Simulation summary

La7Co2Bi3 (Cmmm); r2SCAN+rVV10; Bader partial charge averaged over La sites: 1.08 e; Bader partial charge averaged over Co sites: -1.33 e; Bader partial charge averaged over Bi sites: -1.64 e
tetragonal Ba₂Ti₂Fe₂As₄O (I4/mmm, no. 139); r2SCAN; Bader partial charge averaged over Ba sites: 1.35 e; Bader partial charge averaged over Ti sites: 1.56 e; Bader partial charge averaged over Fe sites: 0.52 e; Bader partial charge averaged over As sites: -1.37 e; Bader partial charge averaged over O sites: -1.39 e
C15H20BrNO3 (P21); r2SCAN+rVV10; Bader partial charge averaged over C sites: 0.27 e; Bader partial charge averaged over H sites: 0.04 e; Bader partial charge averaged over O sites: -1.16 e; Bader partial charge averaged over N sites: -1.26 e; Bader partial charge averaged over Br sites: -0.08 e
trigonal SrAlIO₆ (P-31c, no. 163); r2SCAN; Bader partial charge averaged over Sr sites: 1.72 e; Bader partial charge averaged over Al sites: 2.59 e; Bader partial charge averaged over I sites: 3.66 e; Bader partial charge averaged over O sites: -1.33 e
monoclinic Ga₂Te₂Se (Cc, no. 9); r2SCAN+rVV10; Bader partial charge averaged over Ga sites: 0.80 e; Bader partial charge averaged over Te sites: -0.45 e; Bader partial charge averaged over Se sites: -0.71 e
hexagonal ScNi₆P₄ (P-6m2, no. 187); r2SCAN; Bader partial charge averaged over Sc sites: 1.62 e; Bader partial charge averaged over Ni sites: 0.14 e; Bader partial charge averaged over P sites: -0.61 e
NiCu (P4/nmm); r2SCAN; Bader partial charge averaged over Ni sites: -0.01 e; Bader partial charge averaged over Cu sites: 0.01 e
Cs3Rb(O2)4 (I-42m); r2SCAN+rVV10; Bader partial charge averaged over Cs sites: 0.88 e; Bader partial charge averaged over Rb sites: 0.90 e; Bader partial charge averaged over O sites: -0.44 e
orthorhombic NbMnAl (Imma, no. 74); r2SCAN; Bader partial charge averaged over Nb sites: 0.48 e; Bader partial charge averaged over Mn sites: -1.20 e; Bader partial charge averaged over Al sites: 0.72 e
monoclinic La₄GeSb₂Te (P2/m, no. 10); r2SCAN+rVV10; Bader partial charge averaged over La sites: 1.57 e; Bader partial charge averaged over Ge sites: -1.79 e; Bader partial charge averaged over Sb sites: -1.59 e; Bader partial charge averaged over Te sites: -1.32 e
CeNi2Si2 (I4/mmm); r2SCAN; Bader partial charge averaged over Ce sites: 1.54 e; Bader partial charge averaged over Ni sites: -0.54 e; Bader partial charge averaged over Si sites: -0.23 e
trigonal ordered ScPt₂Ga₀.₅Al₀.₅ (P-3m1, no. 164); r2SCAN; Bader partial charge averaged over Sc sites: 1.72 e; Bader partial charge averaged over Pt sites: -1.52 e; Bader partial charge averaged over Ga sites: 0.64 e; Bader partial charge averaged over Al sites: 1.98 e
HfZr5 (P-62m); r2SCAN; Bader partial charge averaged over Hf sites: -0.72 e; Bader partial charge averaged over Zr sites: 0.16 e
orthorhombic YSc₄As₅ (Immm, no. 71); r2SCAN; Bader partial charge averaged over Y sites: 1.79 e; Bader partial charge averaged over Sc sites: 1.69 e; Bader partial charge averaged over As sites: -1.71 e
hexagonal ordered Ba₀.₅Ca₀.₅Se (P6₃/mmc, no. 194); r2SCAN+rVV10; Bader partial charge averaged over Ba sites: 1.40 e; Bader partial charge averaged over Ca sites: 1.51 e; Bader partial charge averaged over Se sites: -1.46 e
orthorhombic CaYb₂O₄ (Pnma, no. 62); r2SCAN; Bader partial charge averaged over Ca sites: 1.58 e; Bader partial charge averaged over Yb sites: 2.09 e; Bader partial charge averaged over O sites: -1.44 e